Simulation summary

r2SCAN+rVV10 gives the etch step (*Si)GeH(OH)2 + H2O(g) → *SiH + GeH(OH)3(g) (H2O breaking the last Ge-Si back bond) on mono-H-terminated Si(111), one H per top-layer Si (lateral cell area of 1.15 nm²) a Ge-O distance at the transition state (a bond that the reaction forms) of 1.98 Å, a Si-H distance at the transition state (a bond that the reaction forms) of 2.15 Å, a O-H distance at the transition state (a bond that the reaction breaks) of 1.03 Å, a Ge-Si distance at the transition state (a bond that the reaction breaks) of 3.20 Å and a lower bound on the transition state's imaginary frequency of 139 cm-1.

r2SCAN+rVV10 predicts that the etch step (*Ge)(*GeH)2GeH + H2O(g) + NH3(g) → (*Ge)(*GeH)2Ge(OH) + H2(g) + NH3(g) (H2O replacing H, with NH3 as the proton's relay) on (110) surface of germanium with every outermost atom terminated by a single hydrogen atom (periodic slab with a lateral area of 1.36 nm²) has a Ge-O distance at the transition state (a bond that the reaction forms) of 1.89 Å, a N-H distance at the transition state (a bond that the reaction forms) of 1.03 Å, a H-H distance at the transition state (a bond that the reaction forms) of 1.10 Å, a O-H distance at the transition state (a bond that the reaction breaks) of 1.85 Å, a N-H distance at the transition state (a bond that the reaction breaks) of 1.21 Å and a Ge-H distance at the transition state (a bond that the reaction breaks) of 1.79 Å.